First-principles data

According to rev-vdW-DF2, solid Re(C6H5O)(CO)3 (C6H5O has SMILES [O-]C=C1C=CC=C1) (molecular crystal, space group P21/c, 4 formula units per primitive cell) has a mean Re-C bond length of 2.168 Å, a shortest intermolecular O-H contact of 2.33 Å, a shortest intermolecular O-C contact of 3.05 Å, a shortest intermolecular C-H contact of 2.92 Å and a shortest intermolecular Re-O contact of 4.12 Å.